Q: What does GGA-PBEsol give for a neutral Sn vacancy in Zr5AgSn3 (P63/mcm) (36-atom cell, from the pure elements)?
A: The E_f is 3.25 eV.

Q: What does HSE give for the neutral V_{Zn} defect (site 3 of 3) in orthorhombic Sr4AuZn3 (Pmm2, No. 25) (pure-element reservoirs, 32-atom supercell) (remark: doubtful: it includes the strain energy of another functional's geometry)?
A: The E_f is 0.58 eV.

Q: What does TM give for the neutral V_{Sb} defect (site 1 of 3) in monoclinic Ga2Al6As5Sb3 (Cm, No. 8) (pure-element reservoirs, 48-atom supercell) (remark: doubtful: it includes the strain energy of another functional's geometry)?
A: The E_f is 2.94 eV.

Q: What does GGA-PBEsol give for the neutral V_{Zn} defect (3-fold site) in rhombohedral MgZn2WO6 (R3, No. 146) (pure-element reservoirs, 40-atom supercell)?
A: The E_f is 4.94 eV.

Task: estimate the PET-OMat-S (machine-learned potential) result for the neutral B_{As} defect in orthorhombic AlB2P2As (Cmc2_1, No. 36) (pure-element reservoirs, 72-atom supercell).
Answer: E_f 1.63 eV

Q: What does GGA-PBEsol give for the neutral V_{Sb} defect in half-Heusler HoPtSb (pure-element reservoirs, 24-atom supercell)?
A: The E_f is 2.87 eV.

Q: What does GGA-PBEsol give for a neutral Pt interstitial in Sr2PtH4 (I4/mmm) (35-atom cell, from the pure elements)?
A: The E_f is -0.44 eV.

Q: What does rev-vdW-DF2 give for the neutral V_{Zn} defect (site 3 of 3) in monoclinic Cu6Zn6In (C2/m, No. 12) (pure-element reservoirs, 26-atom supercell) (remark: doubtful: it includes the strain energy of another functional's geometry)?
A: The E_f is 0.85 eV.

Task: estimate the r²SCAN result for the neutral Si_{Mo} defect in monoclinic MoSi2O6 (C2/c, No. 15) (pure-element reservoirs, 36-atom supercell).
Answer: E_f -1.90 eV

Task: estimate the vdW-DF-C09 result for the neutral H_{i} defect in monoclinic PtSeTe (C2/m, No. 12) (pure-element reservoirs, 36-atom supercell) (remark: doubtful: it includes the strain energy of another functional's geometry).
Answer: E_f 0.43 eV

Task: estimate the r²SCAN result for a neutral Pd vacancy (next to 4 Ag and 8 Pd) in Pd6NiAg (P4/mmm) (32-atom cell, from the pure elements) (remark: doubtful: it includes the strain energy of another functional's geometry).
Answer: E_f 0.93 eV

Q: What does GGA-PBEsol give for the neutral F_{i} defect in monoclinic Cs2Tl3Br5 (C2/m, No. 12) (pure-element reservoirs, 30-atom supercell)?
A: The E_f is -1.60 eV.

Task: estimate the MACE-MPA-0 (machine-learned potential) result for a neutral N vacancy in rock-salt ScN (Fm-3m) (32-atom cell, Sc-rich).
Answer: E_f -0.62 eV

Q: What does GGA-PBEsol give for the neutral Rb_{i} defect in trigonal RbCaVCl6 (P312, No. 149) (pure-element reservoirs, 27-atom supercell)?
A: The E_f is -2.25 eV.

Task: estimate the GGA-PBEsol result for the neutral Fe_{Ir} defect (site 3 of 7) in orthorhombic Fe3Ir13 (Amm2, No. 38) (iridium-rich, 32 atoms/cell).
Answer: E_f 0.14 eV

Q: What does SevenNet-l3i5 (machine-learned potential) give for the neutral V_{Ga} defect (site 1 of 2) in rhombohedral ordered In0.75Ga0.25As (R3m, No. 160) (pure-element reservoirs, 48-atom supercell)?
A: The E_f is 1.99 eV.

Task: estimate the r²SCAN result for the neutral V_{Sc} defect (next to 4 Au and 4 Pt) in orthorhombic Sc4PtAu3 (Pmmm, No. 47) (pure-element reservoirs, 32-atom supercell).
Answer: E_f 1.40 eV

Q: What does DFT-LDA give for a neutral In-on-As antisite (site 2 of 4) in InGa3As4 (P3m1) (32-atom cell, from the pure elements) (remark: doubtful)?
A: The E_f is 1.65 eV.

Q: What does DFT-LDA give for the neutral V_{Zn} defect (site 2 of 2) in orthorhombic Mg3Zn4O7 (Imm2, No. 44) (pure-element reservoirs, 28-atom supercell) (remark: doubtful: it includes the strain energy of another functional's geometry)?
A: The E_f is 6.27 eV.

Q: What does SevenNet-l3i5 (machine-learned potential) give for the neutral V_{Ca} defect in orthorhombic potassium calcium chloride (Cmcm, No. 63) (pure-element reservoirs, 30-atom supercell) (remark: doubtful: the cell, or its vacuum, may be too small for this result)?
A: The E_f is 8.09 eV.

Task: estimate the vdW-DF-cx result for a neutral S vacancy (site 4 of 4) in SnPt2S4Se2 (P3m1) (36-atom cell, from the pure elements) (remark: doubtful: it relaxed to a cell whose proportions differ from the given one's by over 8%).
Answer: E_f 2.74 eV

Q: What does HSE give for the neutral V_{Mg} defect in monoclinic Mg2Cd2HgTe5 (C2, No. 5) (pure-element reservoirs, 30-atom supercell) (remark: doubtful: it includes the strain energy of another functional's geometry)?
A: The E_f is 4.51 eV.

Q: What does PET-OMat-S (machine-learned potential) give for the neutral V_{As} defect (site 3 of 5) in trigonal In3Al3As5Sb (P3m1, No. 156) (pure-element reservoirs, 36-atom supercell)?
A: The E_f is 2.27 eV.

Q: What does HSE06+D3(BJ) give for the neutral S_{Zr} defect in trigonal Hf2Zr2NbS10 (P-3m1, No. 164) (pure-element reservoirs, 45-atom supercell) (remark: doubtful: it includes the strain energy of another functional's geometry)?
A: The E_f is 6.94 eV.